diamond (C), V_C-mediated In_C diffusion, path: the lowest for long-range travel, charge +1 by r2SCAN meta-GGA (remark: this method missed its lab check) -> lowest eigenvalue of the saddle-point elastic dipole tensor relative to the orientation-averaged ground state (positive for lattice expansion) -17.5 eV, ΔP_2 (ΔP_1 ≤ ΔP_2 ≤ ΔP_3), principal values of the saddle-point elastic dipole minus the orientation-averaged ground-state dipole, positive = expansive 19.2 eV, highest principal value of the activation elastic dipole tensor (saddle point minus orientation-averaged ground state, positive for expansion) 61.0 eV
a-Al2SiO5, reaction Si-O + HF → Si-F + H-O of one molecule with one Si-O bond, reaction at Si in 4-fold O coordination, cleaving a representative 1.7 Å bond to O that is linked to 2 Si and 1 Al at 92° and 139° to the cleaved bond by PBE0-D3(BJ) on r2SCAN+rVV10 geometries (remark: the same calculation in r2SCAN+rVV10 missed its lab check on reaction energies; a learned potential made the glass; other bonds change too; the search is unsure in glasses with a metal; includes a lasting rearrangement of the glass) -> reaction energy ΔE referenced to the isolated molecule and the bare glass, negative if favorable -0.04 eV
an isolated pair of neutral Fe and Cu atoms, lowest electronic state found, relative to the separate atoms by scalar-relativistic LDA (remark: not checked against measurements) -> potential energy of interaction with the atoms 0.6 Å apart 612.0 eV, potential energy of interaction with the atoms 0.7 Å apart 343.9 eV, potential energy of interaction with the atoms 0.8 Å apart 203.8 eV, potential energy of interaction with the atoms 0.9 Å apart 122.9 eV, potential energy of interaction with the atoms 1 Å apart 73.59 eV, potential energy of interaction with the atoms 1.1 Å apart 43.97 eV
crystalline CuCl2 [C2/m], etch reaction CuCl2(s) + 2 THF(g) → CuCl2(THF)2(g) by rev-vdW-DF2//r2SCAN+rVV10 (remark: only r2SCAN+rVV10 has a lab check's verdict) -> ΔE_rxn per atom removed (overall reaction) 0.35 eV
NH2/NH-terminated β-Si3N4(0001) (6.0 NH2 nm⁻², 6.0 NH nm⁻²), band of the antisymmetric N-H stretch of hydrogen-bonded NH2 bonded to two Si (one mode per cell) at the reacting site after the step N-MoF5* + NH3 → N-MoF4(NH2)* + HF (earlier: MoF6 binds at N-H and loses F as HF; one surface proton had also moved), in-plane cell area of 1.5 nm² by r2SCAN+rVV10 (remark: not checked against measurements; the product may have lower forms) -> infrared band strength per cell for out-of-plane polarisation 47 km/mol
low-cristobalite SiO2 (101) facet terminated by single silanols at 4.9/nm², C atom (in C4H10Ga; bonded to 3 H and C; one of 2 alike) of the adsorbed product of the step O-H* + GaEt3 → O-GaEt2* + C2H6, areal coverage of 0.61 per square nanometer by r2SCAN on r2SCAN+rVV10 geometries (remark: the product may have lower forms) -> atoms-in-molecules (AIM) charge on C in the ground state 0.03 e, net Bader charge of the core-ionized carbon atom, core-hole charge included -1.07 e, adsorbate Bader electron gain in the core-hole state (overstates charge transfer) 0.07
gaseous Ir(OMe), name: methoxoiridium by ωB97M-V//ωB97X-D3(BJ) (remark: a ground state's spin is unsure) -> negative-ion energy change on relaxing from the neutral's geometry -0.07 eV
gas-phase reaction TiF4 + SiH4 → TiHF3 + SiH3F by transition-state theory on ωB97M(2)//PBE0-D3(BJ) (remark: not checked against measurements) -> log10 of the reaction frequency per molecule (s⁻¹) in 100 Pa of co-reactant at 200 °C -8.8, log10 of the reaction frequency per molecule (s⁻¹) in 100 Pa of co-reactant at 300 °C -6.6, log10 of the reaction frequency per molecule (s⁻¹) in 100 Pa of co-reactant at 400 °C -5.1
amorphous In-Zn-O with In:Zn = 1:5, O atom (bonded to 3 In and 1 Zn at 2.10 to 2.35 Å), pristine structure from quench run 1 by r2SCAN with semicore states (remark: such values missed their lab check; a learned potential made the glass) -> ¹⁷O quadrupole coupling constant (C_Q) 2.56 MHz
amorphous In-Ga-Zn oxide (In:Ga:Zn = 1:1:4), Zn atom (bonded to 4 O; 3.60 Å from the defect) at an O vacancy (charge +2; the missing O was bonded to 2 Ga and 1 Zn; nearest metals Zn at 2.6 Å, Ga at 3.0 Å, Zn at 3.1 Å, Ga at 3.1 Å and In at 3.1 Å) by LAK on r2SCAN geometries (remark: such values missed their lab check; a learned potential made the glass; includes a lasting rearrangement of the glass) -> ⁶⁷Zn NMR quadrupolar coupling parameter C_Q 13.8 MHz
wurtzite AlN with Ti on 4.17% of the cation sites and C on 4.17% of the anion sites, no applied stress, one SQS realization with cell contents Al46Ti2C2N46 by r2SCAN+rVV10 -> Al effective coordination number 4.0, mean bond distance of Al to its bonded neighbours 1.895 angstrom, Ti effective coordination number 4.0, mean bond distance of Ti to its bonded neighbours 1.939 angstrom, N effective coordination number 4.0, mean bond distance of N to its bonded neighbours 1.895 angstrom
Mg-Ta co-doped wurtzite AlN with 16.7% Mg and 8.33% Ta on the cation sites, film orientation (0001), -2% biaxial strain, single quasi-random Al36Mg8Ta4N48 supercell, mono-domain by r2SCAN+rVV10 -> clamped-ion term e33^(0) -0.56 C m⁻², e33 (internal-strain contribution) 1.91 C m⁻², clamped-ion component C33 of the elastic tensor 465 GPa